compound  case  method  remark  result
I/Si(100)-(2×1) with I-Si-Si-I dimers  etch step F2(g) → F (on a further I) + F (on a further I), with none of the surface's bonds parted, and I-I formed (the first reaction of F2 near the Si-Si dimer bond of (*Si)2(*SiI)SiI), 1.18 nm² cell  HSE06-D3(BJ)//r2SCAN+rVV10 with a ωB97M-V cluster correction  not checked against measurements; includes the strain of a crowded layer  E(product) − E(separated reactants) -0.90 eV
decomposition of surface-bound HCOOH to surface-bound CHOH and O on Ru(10-15) already carrying 8.9 O adatoms per nm²  1.35 nm² cell  RPBE//rev-vdW-DF2  not checked against measurements; the layer rearranges into a higher form than its reference, and a lower one may exist; the search may have missed a lower arrangement of the layer  reaction energy E_rxn, non-interacting separate adsorbates 1.21 eV
CH2CCHC(CH2)O* → CH2CCHCCH2* + O* step on the (001) face of Al/Cu-terminated η2-CuAl, indexed with b < c < a  -  optB88-vdW//rev-vdW-DF2  not checked against measurements  reaction energy E_rxn, non-interacting separate adsorbates -0.45 eV
the reaction N2H4* → 2 NH2* on Rh(211) precovered with 2.8 CH2CHCH2 per nm²  1.07 nm² cell  optB88-vdW//rev-vdW-DF2  not checked against measurements  reaction energy E_rxn, non-interacting separate adsorbates -1.69 eV
a-SiO2 with 4.1 OH/nm²  etch step (*O)SiF3 + HF(g) + NH3(g) → *OH + NH3(g) + SiF4(g) (HF breaking the last Si-O back bond, with NH3 as the proton's relay; once the site has reacted with 2 HF), at a site where one Si atom starts bonded to F at 1.57, F at 1.57, F at 1.57, O at 1.59 Å, 1.45 nm² cell  HSE06-D3(BJ)//r2SCAN+rVV10  not checked against measurements; a structure isn't fully relaxed; one patch of a glass that a learned potential made; one site of one small amorphous model; the surface is metastable, as it has a lower form  ΔE_rxn (separated reactants → separated products) 0.03 eV; energy of reaction at the most favorable site found, from isolated reactants to desorbed products -0.02 eV; reaction energy to the adsorbed products, referenced to the separated reactants, excluding desorption -0.87 eV
reaction Ru(Me-amd)2* → Ru(CH3NC(CH3)NCH2)(Me-amd)* + H* on Al/Ru-terminated RuAl(110)  Me-amd: N,N'-dimethylacetamidinate  RPBE//rev-vdW-DF2  this method puts whole depositions too far uphill  reaction energy E_rxn, non-interacting separate adsorbates -0.19 eV
amorphous SiO2 with one OH group to six Si (modelled as Si36O75H6)  reaction Si-O + HBr → Si-Br + H-O of one molecule with one Si-O bond, at one 1.64 Å bond picked for a low transition state, with the attacked Si bonded to 4 O, and the leaving O to 2 Si at an angle of 125° to the bond  rev-vdW-DF2 on r2SCAN+rVV10 geometries  the same calculation in r2SCAN+rVV10 missed its lab check on reaction energies; the glass is a bond-switching model  ΔE_r with respect to the isolated gas molecule and the empty glass host (exothermic if < 0) 0.30 eV
elementary step HCO* + * → CH* + O* on Ir(100)  -  rev-vdW-DF2  not checked against measurements  reaction energy E_rxn, non-interacting separate adsorbates -0.26 eV
amorphous GeSe  reaction Ge-Ge + HCl → Ge-Cl + H-Ge of one molecule with one Ge-Ge bond, mean over 3 typical bonds  r2SCAN on r2SCAN+rVV10 geometries  the same calculation in r2SCAN+rVV10 missed its lab check on reaction energies; a learned potential made the glass; many such bonds gave no path  ΔE_r with respect to the isolated gas molecule and the empty glass host (exothermic if < 0) 1.19 eV
Br abstraction from adsorbed Al(CH3CH(CH2)CH3)2Br, yielding Al(CH3CH(CH2)CH3)2* + Br*, on the Al-terminated (110) surface of D023 ZrAl3  -  r2SCAN+rVV10//rev-vdW-DF2  this method puts whole depositions too far uphill  reaction energy E_rxn, non-interacting separate adsorbates -0.12 eV
the reaction SiH3CH3* → SiH2CH3* + H* on Si-terminated tetragonal MoSi2(112) precovered with 3.6 (Cp) per nm²  1.65 nm² cell  r2SCAN+rVV10//rev-vdW-DF2  not checked against measurements; the layer rearranges into a higher form than its reference, and a lower one may exist; the search may have missed a lower arrangement of the layer  reaction energy E_rxn, non-interacting separate adsorbates -0.24 eV
surface reaction AlH(CH3)2* → Al(CH3)2* + H* on the (110) face of NiAl with mixed Al–Ni termination and 2.4 preadsorbed OCH(CH3)CH2N(CH3)2 per nm²  1.64 nm² cell, dmap: 1-dimethylamino-2-propoxide  rev-vdW-DF2  this method puts whole depositions too far uphill; the layer rearranges into a higher form than its reference, and a lower one may exist; an adsorbed state may be short-lived; the layer rearranges into a lower form than its reference; the layer has a lower arrangement that the search missed  reaction energy E_rxn, non-interacting separate adsorbates -0.07 eV
N2O* → NO* + N* on Mo(110) precovered with 8.9 Cl/nm²  1.12 nm² cell  rev-vdW-DF2  not checked against measurements; the layer rearranges into a higher form than its reference, and a lower one may exist; an adsorbed state may be short-lived  reaction energy E_rxn, non-interacting separate adsorbates -1.56 eV
the reaction Ni(CO)* → Ni* + CO* on Al-terminated Ni2Al3(10-11)  -  rev-vdW-DF2  this method puts whole depositions too far uphill  reaction energy E_rxn, non-interacting separate adsorbates 0.51 eV
clean Ge(001)-(2×1)  reaction Si3H8(g) → SiH(SiH3)2* + H* (dissociative adsorption; SiH(SiH3)2 goes to the Sn atom and H to the Ge atom) at neighbouring atoms of two dimers in one row (bare Ge and bare Sn), 2.56 nm² cell  rev-vdW-DF2//r2SCAN+rVV10  not checked against measurements; a state with two lone dangling bonds may have a lower, spin-polarized form  energy of the product relative to the separated reactants -1.14 eV
SiH2I(ads) → SiH2(ads) + I(ads) on CoSi2(110) with mixed Co/Si termination  -  rev-vdW-DF2  not checked against measurements  reaction energy E_rxn, non-interacting separate adsorbates -0.30 eV